Simulation summary

r2SCAN with HSE06 band edges gives the Ba self-interstitial in BaZrO3 (barium zirconium oxide) [R-3c] (optimal growth conditions for forming the defect) a defect formation energy E^f for a mid-gap Fermi level of 4.10 eV.
r2SCAN+rVV10 with HSE06 band edges gives Pt3Sn(111) on top of berlinite-structured AlPO4(10−12) a Schottky barrier height for electrons of 3.84 eV.
r2SCAN+rVV10 with HSE06 band edges gives Li2PdO2(001)/trigonal GeO2(10-10) a valence band discontinuity ΔEv (positive if higher in Li2PdO2) of 3.59 eV and a conduction band discontinuity ΔEc (positive if higher in Li2PdO2) of 1.36 eV.
GW (G0W0@HSE06) predicts that Ag3SbO4 [P4122] has a calculated minimum direct band gap of 2.17 eV, a calculated band gap in the presence of spin-orbit coupling of 1.73 eV and a calculated SOC-corrected minimum direct gap of 2.14 eV.